G0W0 from r2SCAN predicts that Bi2 Li2 Rb1 Sb1 Se3 Te3 (C2/m) has a bandgap calculated with G0W0 of 1.66 eV.

G0W0 from r2SCAN gives AlPS4 (aluminium thiophosphate) (P2_1/c) a bandgap calculated with G0W0 of 4.60 eV.

G0W0 from r2SCAN gives TiSi6(BH4)4F24 (C2) a bandgap calculated with G0W0 of 6.63 eV.

G0W0 from r2SCAN gives GaO (gallium(II) oxide) (P6_3/mmc) a bandgap calculated with G0W0 of 2.41 eV.

G0W0 from r2SCAN gives indium orthovanadate-I a bandgap calculated with G0W0 of 5.25 eV.

G0W0 from r2SCAN predicts that Br1 F2 In1 (P4_2/mnm) has a bandgap calculated with G0W0 of 4.44 eV.

G0W0 from r2SCAN predicts that B2 Ba1 O6 Si1 (R-3) has a bandgap calculated with G0W0 of 8.08 eV.

G0W0 from r2SCAN gives Lu5Bi3S12 (P21/m) a bandgap calculated with G0W0 of 2.77 eV.

G0W0 from r2SCAN gives Rb2CaZrO4 (Pbcm) a bandgap calculated with G0W0 of 6.30 eV.

G0W0 from r2SCAN gives Sc3BO6 (Pnma) a bandgap calculated with G0W0 of 7.04 eV.

G0W0 from r2SCAN predicts that GaAsO4 (Cmcm) has a bandgap calculated with G0W0 of 4.95 eV.

G0W0 from r2SCAN gives K2 Pb2 Te3 (C2/c) a bandgap calculated with G0W0 of 1.44 eV.

G0W0 from r2SCAN predicts that Sn(SeO4)2 (stannic selenate) (P-3) has a bandgap calculated with G0W0 of 5.10 eV.

G0W0 from r2SCAN predicts that BeCdZn2P8 (C2) has a bandgap calculated with G0W0 of 1.97 eV.

G0W0 from r2SCAN predicts that Ge1 S3 Si1 (Pc) has a bandgap calculated with G0W0 of 2.95 eV.

G0W0 from r2SCAN predicts that PbYIO6 (P-31c) has a bandgap calculated with G0W0 of 3.85 eV.